r2SCAN run on AlN (aluminium nitride) (space group #186), cleavage along the (10-11) plane, wurtzite phase, 0.39 Å gap between the atomic planes at the cut, both surfaces ending in Al (remark: not checked against measurements) finished: σ_max of the rigid traction–separation curve = 56.4 GPa, displacement jump at peak traction = 0.6 angstrom